According to DFT-r2SCAN, ZnHfSr2 (Pmma) (remark: the magnetic order is undecided) has a magnetic moment of 0.0 μB per atom.
At the DFT-r2SCAN level, FeMn4VC2 (P-1) shows a shear modulus of 70 GPa and a Young's modulus of 174 GPa.